{"compound": "rhenium diffusing along a symmetric Σ3 (112)[1-10] tilt grain boundary in BCC molybdenum", "method": "RPBE", "remark": "the same calculation in r2SCAN missed its lab check", "ΔE_seg (reference: most stable solute site in bulk Mo, negative = segregation favored) [eV]": -0.15}